Crystal; Space group; System; Functional; Remark; Result
HZO; Pc, no. 7; aluminum substitutional on zirconium (AlZr), polar orthorhombic phase, Hf and Zr in alternate (001) planes, charge +1, spin 1, about C1 symmetry; HSE06 hybrid DFT; a lower, rearranged state exists; "net spin on all the Al atoms -0.01 electrons; net spin on all the Hf atoms -0.03 electrons; net spin on all the O atoms 2.06 electrons; net spin on all the Zr atoms -0.01 electrons"
cerium-doped Hf0.5Zr0.5O2 in the polar Pca2_1 phase, Ce on 6.25% of cation sites; -; one Hf15Zr15Ce2O64 quasi-random supercell as a single-domain (001) film, equibiaxial strain of -3%, Voigt axes set with 1 on the long axis and 3 on the polarization vector counted from the fluorite structure; r2SCAN+rVV10; "not checked against measurements; functionals disagree widely"; piezoelectric constant e33 -0.66 C/m²
amorphous InGaZnO4 cooled from the melt at 3 K/ps; -; "O atom (bonded to 3 In and 1 Zn; 3.23 Å from the defect) at interstitial H (charge -1; as H on metal; nearest metals Zn at 1.7 Å, Zn at 1.9 Å, In at 2.2 Å, Ga at 2.7 Å and Ga at 3.1 Å)"; HSE06 on r2SCAN geometries; "such values missed their lab check; a learned potential made the glass; usually not the lowest form at this charge; includes a lasting rearrangement of the glass"; quadrupole coupling C_Q of ¹⁷O 1.77 MHz
gas-phase reaction GeH3(NEtMe) → GeH2(NEtMe) + H; -; -; PBE0-D3(BJ); -; "bond dissociation enthalpy at 298 K 314.5 kJ/mol; reaction entropy at 298 K and 1 bar 116 J/(mol K)"
LaCl3 surface with (10-10) orientation; -; reaction La* + NH3(g) → La(NH3)* at a top La atom (originally bonded to 8 Cl), 1.96 nm^2 surface supercell; HSE06-D3(BJ)//r2SCAN+rVV10; not checked against measurements; reaction energy of the ligand's uptake -1.22 eV
clean Si0.5Ge0.5(001)-(2×1); -; reaction SiH4(g) → SiH3* + H* (dissociative adsorption) at the two atoms of one dimer (bare Si and bare Si), periodic surface cell, 2.46 nm²; transition-state theory on rev-vdW-DF2//r2SCAN+rVV10; "r2SCAN+rVV10 missed its lab check on barriers; one random arrangement of the alloy"; "log10 of the rate constant of crossing the barrier in s⁻¹ (from the adsorbed state, 800 °C) 10.1; log10 of the rate constant of crossing the barrier in s⁻¹ (from the adsorbed state, 1000 °C) 10.4"
NH3 on Cp-precovered Rh(111) (1.9 Cp/nm²); -; cell cross-section 1.57 nm^2; rev-vdW-DF2; -; "net Bader charge on the adsorbate 0.15 e; work function change on adsorption -0.35 eV; highest harmonic wavenumber of the adsorbate 3432 cm-1"
amorphous TiO2 surface with an OH density of 4.1 nm⁻²; -; "reaction MoCl5 → MoCl4* + Cl* at a full inhibitor layer of aniline (bound by aniline + OH* → C6H6N* + H2O; 2.7 per nm²), simulation cell cross-section 1.46 nm²"; r2SCAN+rVV10; one patch of a glass that a learned potential made; "reacting Mo-O distance at the transition state 1.88 Å; reacting Cl-Ti distance at the transition state 2.28 Å; reacting Mo-Cl distance at the transition state 3.33 Å; reacting O-Ti distance at the transition state 2.11 Å"
the gas-phase dissociative electron attachment e⁻ + GeF2Br → GeF2⁻ + Br; -; -; PBE0-D3(BJ)//ωB97X-D3(BJ); not checked against measurements; thermochemical threshold energy at 0 K 0.40 eV
SiH2Cl2 adsorbate on the CoSi(100) slab with mixed Co–Si termination and a pre-existing Cl adlayer of 8.5 atoms/nm²; -; cell cross-section 1.17 nm^2; optB88-vdW//rev-vdW-DF2; a rough estimate, and no saddle; energy to press the molecule through the layer, relative to the gas 0.95 eV
H2O adsorbed on a freestanding graphene sheet; -; undissociated, 0.77 molecules/nm²; r2SCAN+rVV10; -; "shortest nonbonded distance from adsorbate H to surface C 2.51 Å; largest change in O-H bond length on adsorption 0.002 Å"
clean W(110); -; "reaction HfCl4 → HfCl3* + Cl* at a full inhibitor layer of ethanethiol (bound by EtSH → C2H5S* + ½ H2; 6.1 per nm²), cell footprint 1.48 nm², gas pressure set to 10 Pa"; transition-state theory on rev-vdW-DF2//r2SCAN+rVV10; "not checked against measurements; a product has no bond to the surface, and might desorb; an unconfirmed saddle; other bonds change too; the inhibitors move aside, over an unknown barrier; the product can fall back, so it assumes a further step that takes 1 s; with estimated vibrations"; "log10 of the net rate per site in s⁻¹, ignoring competing reactions (150 °C) -4.6; log10 of the net rate per site in s⁻¹, ignoring competing reactions (250 °C) -6.4; log10 of the net rate per site in s⁻¹, ignoring competing reactions (350 °C) -7.6"